At the SevenNet-0 (machine-learned potential) level, LaPd2 in Fd-3m shows a lowest zone-centre optic mode frequency (negative when imaginary) of 31.53 1/cm. At the HISS level, Au2Al2SeS3 in C2 (on the lattice of Ag2Al2SeS3) shows a lowest zone-centre optic mode frequency (negative when imaginary) of -28.47 1/cm. At the DFT-PBEsol level, LiZn2AlSe4 in I-42m shows a lowest zone-centre optic mode frequency (negative when imaginary) of 70.84 1/cm, a mean electronic dielectric constant ε_∞ of 6.205 and a directionally averaged long-wavelength refractive index of 2.491. At the PET-OMAD-S+D3(BJ) (machine-learned potential) level, CuF3 in R-3c (+2.4% biaxial strain in the (10-10) plane, other dimensions held) shows a lowest zone-centre optic mode frequency (negative when imaginary) of 101.2 1/cm. At the DFT (r2SCAN) level, ZrGaCd2 in I4/mmm (cell parameters taken from ZrGaTl2) shows a lowest zone-centre optic mode frequency (negative when imaginary) of 60.59 1/cm. According to BEEF-vdW, NbPtS2Se2 in P-3m1 (remark: doubtful: it relaxed to a cell whose proportions differ from the given one's by over 8%) has a lowest zone-centre optic mode frequency (negative when imaginary) of 12.40 1/cm. According to hybrid DFT (HSE06), Ti2In in Cmcm has a lowest zone-centre optic mode frequency (negative when imaginary) of 28.33 1/cm. According to DFT-PBEsol, MgCdHgSe3 in Cm has a lowest zone-centre optic mode frequency (negative when imaginary) of 30.08 1/cm. At the hybrid DFT (HSE06) level, CaCuC2 in Amm2 shows a lowest zone-centre optic mode frequency (negative when imaginary) of 185.0 1/cm. At the DFT (r2SCAN) level, KNaBa2Br6 in R3 (+1.5% equibiaxial strain in (0001)) shows a lowest zone-centre optic mode frequency (negative when imaginary) of 42.96 1/cm, a mean electronic dielectric constant ε_∞ of 2.656, a directionally averaged long-wavelength refractive index of 1.630 and a Δn (n_e − n_o) of -0.014. According to PET-OMat-S (machine-learned potential), BeZnS2 in P-4m2 has a lowest zone-centre optic mode frequency (negative when imaginary) of 144.4 1/cm. At the r2SCAN+D3(BJ) level, sulfuric anhydride in P21/c (+2.25% equibiaxial strain in (001)) shows a lowest zone-centre optic mode frequency (negative when imaginary) of 44.84 1/cm.